formula; system; method; remark; result
an isolated pair of neutral Ar and Sc atoms; lowest electronic state found, relative to the separate atoms; scalar-relativistic PBE0; not checked against measurements; "interaction energy (1.1 Å apart) 61.80 eV; interaction energy (1.2 Å apart) 43.20 eV; interaction energy (1.3 Å apart) 30.35 eV; interaction energy (1.4 Å apart) 21.36 eV; interaction energy (1.5 Å apart) 14.96 eV; interaction energy (1.6 Å apart) 10.41 eV"
isolated system of one neutral aluminum atom and one neutral rhodium atom; lowest electronic state found, relative to the separate atoms; scalar-relativistic ωB97M-V; not checked against measurements; "interaction energy (1.1 Å apart) 57.88 eV; interaction energy (1.2 Å apart) 34.72 eV; interaction energy (1.3 Å apart) 20.27 eV; interaction energy (1.4 Å apart) 11.20 eV; interaction energy (1.5 Å apart) 5.469 eV; interaction energy (1.6 Å apart) 1.833 eV"
isolated system of one neutral indium atom and one neutral tantalum atom; lowest electronic state found, relative to the separate atoms; scalar-relativistic PBE0; "not checked against measurements; lacks spin-orbit coupling, which matters here"; "interaction energy (1.8 Å apart) 9.647 eV; interaction energy (2 Å apart) 3.606 eV; interaction energy (2.2 Å apart) 0.499 eV; interaction energy (2.4 Å apart) -0.966 eV; interaction energy (2.6 Å apart) -1.620 eV"
an isolated pair of neutral Li and W atoms; lowest electronic state found, relative to the separate atoms; scalar-relativistic MP2; "not checked against measurements; lacks spin-orbit coupling, which matters here"; "interaction energy (0.7 Å apart) 121.6 eV; interaction energy (0.8 Å apart) 74.87 eV; interaction energy (0.9 Å apart) 46.69 eV; interaction energy (1 Å apart) 29.34 eV; interaction energy (1.1 Å apart) 18.70 eV; interaction energy (1.2 Å apart) 12.24 eV"
an isolated pair of neutral Be and Xe atoms; lowest electronic state found, relative to the separate atoms; scalar-relativistic r2SCAN; not checked against measurements; "interaction energy (1.5 Å apart) 10.95 eV; interaction energy (1.6 Å apart) 7.930 eV; interaction energy (1.8 Å apart) 4.362 eV; interaction energy (2 Å apart) 2.556 eV; interaction energy (2.2 Å apart) 1.564 eV; interaction energy (2.4 Å apart) 0.975 eV"
isolated system of one neutral potassium atom and one neutral cadmium atom; lowest electronic state found, relative to the separate atoms; scalar-relativistic r2SCAN; not checked against measurements; "interaction energy (2 Å apart) 4.657 eV; interaction energy (2.2 Å apart) 2.730 eV; interaction energy (2.4 Å apart) 1.588 eV; interaction energy (2.6 Å apart) 0.851 eV; interaction energy (2.8 Å apart) 0.403 eV; interaction energy (3 Å apart) 0.134 eV"
isolated system of one neutral nitrogen atom and one neutral iron atom; lowest electronic state found, relative to the separate atoms; scalar-relativistic Hartree-Fock; not checked against measurements; "interaction energy (0.9 Å apart) 35.11 eV; interaction energy (1 Å apart) 21.85 eV; interaction energy (1.1 Å apart) 14.34 eV; interaction energy (1.2 Å apart) 9.317 eV; interaction energy (1.3 Å apart) 6.119 eV; interaction energy (1.4 Å apart) 4.113 eV"
an isolated pair of neutral O and Zn atoms; lowest electronic state found, relative to the separate atoms; scalar-relativistic MP2; not checked against measurements; "interaction energy (0.125 Å apart) 11408.7 eV; interaction energy (0.15 Å apart) 8211.4 eV; interaction energy (0.2 Å apart) 4652.0 eV; interaction energy (0.25 Å apart) 2907.5 eV; interaction energy (0.3 Å apart) 1959.6 eV; interaction energy (0.35 Å apart) 1353.3 eV"